DFT results

PtSrTeO₆ (P312, no. 149)
functional: DFT-r2SCAN
calculated direct gap E_g,dir: 2.818 eV

AuNa₃O₂ (P4₂/mnm, no. 136)
functional: DFT-HSE06
calculated direct gap E_g,dir: 3.069 eV